DFT results

LaRhAuGe2 (P4/nmm) was studied in DFT-r2SCAN, where its electrons per atom (filled shells, La 5d) equals 2.1, its band centre from the Fermi level (filled shells, La 5d) equals -2.56 eV, its electrons per atom (filled shells, La 4f) equals 0.2, its band centre from the Fermi level (filled shells, La 4f) equals -1.87 eV, its electrons per atom (filled shells, Rh 4d) equals 8.4 and its band centre from the Fermi level (filled shells, Rh 4d) equals -2.73 eV. Sc$_2$ZrP$_2$ (P4/mbm, No. 127) was studied in DFT-r2SCAN, where its states at the Fermi level per eV per atom of its element (Sc 3d) equals 0.76, its states at the Fermi level per eV per atom of its element (Zr 4d) equals 1.00 and its states at the Fermi level per eV per atom of its element (P 3p) equals 0.067. C$_{16}$H$_{14}$O$_6$ (Pba2, No. 32) was studied in r²SCAN+rVV10, where its volume equals 8.8 Å³/atom. BaInAlTe$_4$ (P4/nbm, No. 125) was studied in r²SCAN+rVV10, where its mean electron effective mass equals 0.26 m_e. Within DFT-r2SCAN, Mo6GaAl (Pm-3) is found to have a nearest neighbours (Mo–Mo) of 2.47 Å, a nearest neighbours (Mo–Al) of 2.76 Å and a nearest neighbours (Mo–Ga) of 2.76 Å. Within r²SCAN+U, SrNi2TeO6 (R3) is found to have an electrons per atom (filled shells, O 2p) of 5.1 and a band centre from the valence band top (filled shells, O 2p) of -2.55 eV. Within DFT-r2SCAN, KPb (I41/acd) is found to have a nearest neighbours (Pb–Pb) of 3.11 Å and a nearest neighbours (K–Pb) of 3.72 Å. Sr$_4$SbPO (I4mm, No. 107) was studied in r²SCAN with spin–orbit coupling, where its r2SCAN gap with the coupling equals 1.40 eV.